r2SCAN+U run on NaNiInF₆ (No. 149) finished: crystallographic density Dx = 4.27 g cm⁻³, decomposition energy (negative if stable) = 20 meV atom⁻¹
DFT (r2SCAN) run on monoclinic NaSbS2 (C2/c) finished: crystallographic density Dx = 3.56 g cm⁻³, decomposition energy (negative if stable) = -55 meV atom⁻¹, cohesive energy Ec = 3.19 eV atom⁻¹ [expt.: NaSbS2 (β, NaCl type, high-temperature modification, Fm-3m): density 3.6 g/cm³ (X-ray density)]
DFT (r2SCAN) run on LaCu₄Al₂ (No. 139) finished: crystallographic density Dx = 6.76 g cm⁻³, cohesive energy Ec = 4.13 eV atom⁻¹, N(EF) = 0.40 per eV per atom
DFT (r2SCAN) run on CdMn₃Te₄ (No. 115) finished: crystallographic density Dx = 5.06 g cm⁻³, cohesive energy Ec = 3.06 eV atom⁻¹